DFT results

HSE06 hybrid DFT run on Al2SnS4 (No. 70) finished: theoretical least direct gap = 2.69 eV
r2SCAN meta-GGA run on Sc3ZrN4 (No. 65) finished: density = 5.08 g/cm³, energy above competing phases = -1 meV/atom, cohesive energy = 6.78 eV/atom, states at Fermi level = 0.15 per eV per atom
GGA-PBEsol run on Ni2ZnGaGe2 (R3m) finished: shear modulus = 36 GPa, Young's modulus = 98 GPa
HSE06 hybrid DFT run on KCuThSeS2 (No. 63) finished: magnetic moment = 0.0 μB per atom